crystal, symmetry, case, theory, remark, result
3-layer stack of BN in Ab Bc Ab stacking, -, "anions in capital letters, lowest plane first, electric field D/ε0 applied along the stacking axis, positive bottom to top, atoms not allowed to move", HSE06 on r²SCAN+rVV10 geometries, not checked against measurements, out-of-plane electronic polarizability per area over ε0 (slope of the potential step against the field) 6.05 Å
pseudomorphic Zn film on monolayer MoS₂, -, 1 monolayer, r²SCAN+rVV10, -, work function 4.06 eV; shortest distance from the first layer to substrate S 2.62 Å; Bader charge per atom of the first layer 0.11 e; magnitude of the top layer's Hirshfeld spin moment per atom 0.00 μB
(O₂)_i in a-InZnO (In:Zn = 1:3), -, "at the edge of a void, where it stays an S = 1 O₂ molecule at net charge 0, one O with no metal neighbor and the other attached to Zn at 2.47 Å", HSE06, "a learned potential made the glass; not checked against measurements, and a related check on crystals missed; one site in one model", transition level below conduction band (0/-1) 0.50 eV
the gas-phase ion-pair formation e⁻ + SiBr3I → SiBr2I⁺ + Br⁻ + e⁻, -, -, B2GP-PLYP-D3(BJ)//ωB97X-D3(BJ), not checked against measurements, thermochemical threshold energy at 0 K 7.83 eV
"SiH3(NMe2) adsorbed on fluorinated monoclinic HfO2(001), with 7.6 bridging F per nm²", -, "coverage 0.95 per nm², reacted: split into SiC2H8N (on Hf and O) and H (on Hf), 1 Si-H bond opened", ωB97M-V//r²SCAN+rVV10, "not checked against measurements; one of several forms of this termination; the surface is metastable, as it has a lower form; other products may be lower", reactive adsorption energy from the gas (negative if exothermic) -1.56 eV
the reaction Si(CH3)2(OH)* → Si(CH3)2* + OH* on Ru(0001), -, -, RPBE//rev-vdW-DF2, -, activation barrier from the adsorbed reactant 0.85 eV
amorphous Al₂O₃ with 7.2×10¹⁴ OH/cm², -, "reaction Hf(NO3)4 → Hf(NO3)3* + NO3*, 1.11 nm² surface unit cell, gas-phase pressure of 10 Pa", transition-state theory on r²SCAN+rVV10, "this method missed its lab check on sticking probabilities; a lower path may exist; includes a surface proton's move; one patch of a glass that a learned potential made; other bonds change too; the product can fall back, so it assumes a further step that takes 1 s; the slab has a lower form; with estimated vibrations", "log10 of the net rate per site in s⁻¹, ignoring competing reactions (150 °C) -8.2; log10 of the net rate per site in s⁻¹, ignoring competing reactions (250 °C) -4.7; log10 of the net rate per site in s⁻¹, ignoring competing reactions (350 °C) -3.9; log10 of the net rate per site in s⁻¹, ignoring competing reactions (450 °C) -3.9"
clean NiSi(010) slab (Miller indices referred to the Pnma cell with b shortest), -, "surface Si atom (bonded to 4 Ni and Si, and to C of the adsorbate; 0.1 Å above the adsorbate-free surface's top heavy atom) beside intact adsorbed Pt(MeCp)Me3, coverage = 0.89/nm2", RPBE ΔSCF on r²SCAN+rVV10 geometries, "its lab check passed, but had no case like this; the thin slab distorts; the surface is metastable, as it has a lower form; partly dissociated, with a bond stretched by over 18%; at best metastable, as a reacted form is lower", "core-level Si 2p3/2 binding energy (from the Fermi level, calibrated to one measured line) 99.55 eV; core-level Si 2p3/2 binding-energy shift (relative to the substrate's own line) -0.13 eV"
a single Ru adatom on W(110) with Pt in a quarter of its top layer, -, -, transition-state theory on RPBE with r²SCAN+rVV10's prefactor, "not checked against measurements; the added element's arrangement is assumed; the prefactor is assumed, and may be tenfold off", rate per path of exchange with a surface atom (25 °C) 0.0077 s⁻¹; rate per path of exchange with a surface atom (100 °C) 5.9 s⁻¹; rate per path of exchange with a surface atom (250 °C) 12000 s⁻¹; rate per path of exchange with a surface atom (400 °C) 770000 s⁻¹
an O vacancy in a stack of amorphous Al2O3 between TaN(001) electrodes, -, "3.9 Å from the electrode's outer plane at interface 1, in the amorphous Al2O3, at a site bonded to 4 Al, 8.0×10¹³ per cm²", r2SCAN, one site in one model; includes another atom's leaving its site; includes a wider rearrangement of the stack; not checked against measurements, formation energy at the electrode's Fermi level (against O2 molecules) 6.26 eV; energy to move this site's O to the nearer interface (negative if favourable) 0.92 eV
one Mn atom on a free-standing pristine NbS₂ monolayer with the trigonal prismatic 1H structure, -, at the saddle point for penetration through the sheet, rev-vdW-DF2, -, distance from the sheet's mid-plane 0.30 Å; Bader charge of Mn 0.53 e; Hirshfeld moment of Mn 0.83 μB; net spin moment 0.41 μB; shortest Mn-S distance 2.23 Å; shortest Mn-Nb distance 2.30 Å
gas-phase dissociative ionization e⁻ + NEt2 → CH3CH2NCH2 + CH3⁺ + 2 e⁻, -, parent molecule: diethylaminyl radical, PBE0-D3(BJ)//ωB97X-D3(BJ), not checked against measurements, thermochemical threshold energy at 0 K 11.17 eV
C₆H₆ surface species on an Al₃Ti(110) slab with aluminum termination, -, -, optB88-vdW//rev-vdW-DF2, the same calculation in rev-vdW-DF2 missed its lab check on binding energies, harmonic free energy of adsorption at 10 Pa (200 °C) 0.52 eV; harmonic free energy of adsorption at 10 Pa (300 °C) 0.73 eV; harmonic free energy of adsorption at 10 Pa (400 °C) 0.95 eV
amorphous InGaZnO₄ with a low mass density of 4.75 g cm⁻³, -, "O atom (bonded to 2 Ga and 1 Zn; 2.84 Å from the defect) at an O vacancy holding two H (charge +2; as one H on metal and a hydroxyl; the missing O was bonded to 2 In and 1 Ga; nearest metals Ga at 1.7 Å, In at 2.0 Å, In at 2.4 Å, Ga at 3.3 Å and Zn at 3.8 Å)", r2SCAN, "such values missed their lab check; a learned potential made the glass; the sign means little, as η is near 1", quadrupole coupling C_Q of ¹⁷O -4.95 MHz; field-gradient asymmetry η 0.94
a-InGaZnO (In:Ga:Zn = 5:1:6), -, "O atom (bonded to 3 In and 1 Ga at 1.90 to 2.41 Å), quenched sample no. 3, free of defects", HSE06 on r²SCAN geometries, such values missed their lab check; a learned potential made the glass, quadrupole coupling C_Q of ¹⁷O 2.85 MHz
wurtzite GaN, P63mc, "Fe on Ga's site next to interstitial H, charge +1, spin 5/2, about C3v symmetry, nucleus: Ga with 4 N at 1.93 to 2.08 Å, 4.29 Å from the atom with the most spin", DD-PBE0 on HSE06 geometries, -, quadrupole coupling eQVzz/h of ⁶⁹Ga 30.9 MHz; net spin on the atom (in its Voronoi cell) 0.020 electrons
"I adlayer on IrSi(011) with Si termination, indexed with b < a < c", -, slab cell with a surface area of 1.57 nm², rev-vdW-DF2, -, work function (5.1 per nm²) 5.05 eV; mean Bader charge per adsorbate (5.1 per nm²) -0.26 e; work function (6.4 per nm²) 5.01 eV; mean Bader charge per adsorbate (6.4 per nm²) -0.25 e; work function (7.6 per nm²) 4.92 eV; mean Bader charge per adsorbate (7.6 per nm²) -0.22 e
a-SiC:H with 42 at.% H (modeled as Si₄₀C₄₄H₆₀), -, one Ne atom, transition-state theory on r²SCAN+rVV10, not checked against measurements; the glass is a bond-switching model; uncertain by an order of magnitude or more; a real film may be far more permeable, "log10 of the permeability in mol/(m s Pa) (dilute gas, 25 °C, median over 5 cells) -28.8; log10 of the permeability in mol/(m s Pa) (dilute gas, 200 °C, median over 5 cells) -23.3; log10 of the permeability in mol/(m s Pa) (dilute gas, 400 °C, median over 5 cells) -20.4"
CH₃CCH surface species on a NiSi₂(111) slab with silicon termination, -, -, r²SCAN+rVV10//rev-vdW-DF2, the same calculation in rev-vdW-DF2 missed its lab check on binding energies, harmonic free energy of adsorption at 10 Pa (200 °C) -0.66 eV; harmonic free energy of adsorption at 10 Pa (300 °C) -0.38 eV; harmonic free energy of adsorption at 10 Pa (400 °C) -0.11 eV
4H-SiC, P63mc, "B on C's site next to interstitial H, 4H polytype, charge 0, Cs symmetry, local vibrational mode: the 2nd highest of 2, a bend or wag of H across its bond to B", PBEsol at r²SCAN's lattice, -, harmonic wavenumber 1372 cm-1
isolated neutral S–Pt diatomic system, -, "lowest potential curve found, separated-atom asymptote set to zero", scalar-relativistic CCSD(T), not checked against measurements, interaction energy (0.45 Å apart) 2410.2 eV; interaction energy (0.5 Å apart) 1738.3 eV; interaction energy (0.6 Å apart) 964.3 eV; interaction energy (0.7 Å apart) 570.9 eV; interaction energy (0.8 Å apart) 347.5 eV; interaction energy (0.9 Å apart) 210.9 eV
antipolar orthorhombic (Pbca) HfO2 with Sr on 3.12% of the cation sites and compensating vacancies on 1.56% of the O sites, -, "clamped to the polar phase's (001) plane at 0% biaxial strain, in its own lowest orientation, one quasi-random Hf31SrO63 cell", r²SCAN+rVV10, not checked against measurements, energy relative to the polar Pca21 film -18.3 meV per formula unit
cobalt (Co), "P6₃/mmc, #194", "substitutional Ru solute on the Co site at the core of a basal-slip ⟨a⟩ edge dislocation, dislocation with 1/3⟨11-20⟩ Burgers vector on the (0001) slip plane, line parallel to ⟨1-100⟩, supercell length 8.7 Å per defect along the line", RPBE, -, distance from Ru to its nearest atom (at the core) 2.5 Å; Löwdin charge of Ru (at the core) -0.22 e; Hirshfeld moment of Ru (at the core) 0.79 μB; distance of its best site from the core's centre 4.3 Å; excess Voronoi volume of its best site in the clean core 6.7 %
cubic Y2O3, Ia-3, interstitial Ag, r2SCAN, the guest may have taken a host atom's site, "distance from the Ag atom to its nearest neighbour, O (charge -1) 2.25 Å"
a-In-Ga-O (cation ratio In:Ga = 2:1), -, "O atom (neighbours Ga at 1.92 Å (which has 4 O), Ga at 2.02 Å (4 O), In at 2.32 Å (6 O), In at 2.41 Å (7 O); 2.63 Å from the defect) at an O vacancy holding one H (charge +1; as H on metal; the missing O was bonded to 1 In and 2 Ga; nearest metals Ga at 2.1 Å, Ga at 2.5 Å, In at 3.1 Å, Ga at 3.2 Å and Ga at 3.6 Å)", r²SCAN ΔSCF, "not checked against measurements; a learned potential made the glass; without the cell's charged background, about 0.2 eV higher per unit of positive charge", core-level O 1s binding-energy shift (relative to its element's mean in the defect-free film) 0.16 eV
zirconium nitride (ZrN), "Fm3̄m, #225", pure shear stress on the (111) plane in the [112̄] direction, r2SCAN, -, strain energy (at 21% shear strain) 272.2 meV/atom; strain energy (at 24.5% shear strain) 358.0 meV/atom
gas-phase dissociative electron attachment e⁻ + Zn(NEtMe) → Zn + NEtMe⁻, -, -, r²SCAN-D4//ωB97X-D3(BJ), not checked against measurements, thermochemical threshold energy at 0 K -0.04 eV
dissociation of gas-phase CHF₂CF₂CH₂F on electron capture into neutral F and a loose fragment complex of overall formula CHF₂CFCH₂F⁻, -, "parent molecule: 1,1,2,2,3-pentafluoropropane", CCSD(T)//ωB97X-D3(BJ), not checked against measurements, thermochemical threshold energy at 0 K 2.29 eV
bcc Mo(100) under a thin melt-quenched Si3N4 layer, -, "layer of 48 atoms per nm², mean of 2 samples, 159 Å² surface cell", r2SCAN, a learned potential made the layer; the bare face reconstructs in this cell, mean Mo-N bond length between added atoms and the substrate 2.21 Å; mean Mo-Si bond length between added atoms and the substrate 2.72 Å
"wurtzite AlN doped with 8.33% La on the cation sites, with the dopants aligned in continuous columns along the c axis", -, fully relaxed Al₄₄La₄N₄₈ supercell, HSE06, not checked against measurements, lattice constant a 3.170 Å; lattice constant c 5.094 Å
"a single Ru adatom on TiN(111), with a full layer of NH in the places of the next N", -, -, RPBE, "the same calculation in r2SCAN+rVV10 missed its lab check on metal adatoms; the adatom is metastable, as it's lower once it enters or rearranges the surface; it has partly or wholly broken a bond of the surface; an idealized termination", adsorption energy from the free atom (negative if bound) -3.064 eV
aqueous-phase [Sr(C₂H₃O₂)(H₂O)₈]+, -, "capped square antiprismatic, singlet, ligand bound by 1 carboxyl O; ligand, in any protonation state: acetate", ωB97M-V/SMD//B3LYP-D4 with 12 explicit outer waters, -, total intrinsic atomic orbital charge on the outer waters 0.35 e